First-principles data

Task: estimate the hybrid DFT (HSE06) result for hexagonal La3NiPd2Sn3 (No. 189).
Answer: calculated band gap 0.00 eV

Task: estimate the DFT (r2SCAN) result for the (100) surface of tetragonal NiPt2W (No. 139) (9.5 Å thick film).
Answer: mean NN distance 2.600 Å, geometric slab thickness excluding atomic radii 7.656 Å and minimum interatomic distance 2.485 Å

Task: estimate the hybrid DFT (HSE06) result for a palladium atom occupying a platinum lattice site (next to 12 Pt) in cubic MgPt7 (No. 225) (1 of 28 replaced).
Answer: density of states within about 0.4 eV of the Fermi energy 0.837 states/eV per atom

Q: What does PET-OMat-S (machine-learned potential) give for a neutral magnesium vacancy defect (site 2 of 2) in monoclinic Mg3MoN4 (No. 12) (48-atom simulation cell, with respect to the elemental phases)?
A: The energy of formation is 5.08 eV.

Q: What does BLYP give for a neutral sulfur vacancy defect (site 6 of 6) in rhombohedral Cd4Hg3S6Se (No. 160) (42-atom host supercell)?
A: The total spin magnetic moment of the cell is 0.003 μB and the maximum local spin moment is 0.001 μB.

Q: What does DFT (r2SCAN) give for neutral carbon in an interstitial position in tetragonal Al3Au4 (No. 139) (35-atom host supercell)?
A: The maximum host-atom displacement is 1.139 Å.

Q: What does DFT (PBEsol) give for Hg substituting for Ga in Ga4SnSb2Te (I-42m) (1 in 16)?
A: The calculated occupied-unoccupied gap is 0.000 eV.

Task: estimate the HISS result for the (10-10) surface of Sc3RhAl3Sn2 (P-62m) (18.0 Å film).
Answer: density of states within about 0.2 eV of the Fermi energy 0.251 states/eV per atom